Calculated properties

| Formula | Symmetry | System | Functional | Remark | log10 of the vacancy-to-host-atom ratio at which half of the sulfur is trapped at 100 °C | log10 of the vacancy-to-host-atom ratio at which half of the sulfur is trapped at 400 °C | log10 of the vacancy-to-host-atom ratio at which half of the sulfur is trapped at 800 °C |
|---|---|---|---|---|---|---|---|
| tungsten | Pm-3n | S–vacancy complex, the lowest of the inequivalent W sites | r2SCAN | not checked against measurements | -76.9 | -43.0 | -27.2 |